Computed values

We ran r2SCAN+D4 on rhombohedral Li14Pt5B10C10 in R-3m and found that its energy of formation is -0.45 eV/atom.

When trigonal TiNi3Al2 in P-3m1 is calculated with DFT-r2SCAN, the energy of formation is -0.64 eV/atom.

When rhombohedral BP in R3m is calculated with HSE06+D3, the energy of formation is -0.53 eV/atom. As measured, BP (cubic, F-43m) has a formation enthalpy of -29 kcal/mol (295 K, from violet phosphorus).

When orthorhombic HgGaS2Cl in Pmn2_1 is calculated with r2SCAN+rVV10, the energy of formation is -0.73 eV/atom.